- orthorhombic Cd₂HgS₂Se (space group Imm2, orthorhombic), Se-site Cl (Cl_Se), 1 in 5: DFT-LDA calculated widest gap near the Fermi level 0.332 eV, calculated gap between filled and empty levels 0.000 eV
- davemaoite (CaSiO₃) (space group Pm3̄m, cubic), O-site Se (Se_O), 1 in 24: HSE calculated widest gap near the Fermi level 3.953 eV, calculated gap between filled and empty levels 3.953 eV
- monoclinic SrAgBiSe₃ (space group P2₁/m, monoclinic), Bi-site Hf (Hf_Bi), 1 in 4: HISS (remark: doubtful: the k-mesh, or the interpolation on it, may be too coarse) calculated widest gap near the Fermi level 1.690 eV, calculated gap between filled and empty levels 0.148 eV
- Li2CrO2F (space group P-3m1): HSE (remark: not the ground state) calculated widest gap near the Fermi level 4.429 eV, calculated gap between filled and empty levels 4.429 eV, largest spin moment on one atom 2.609 μB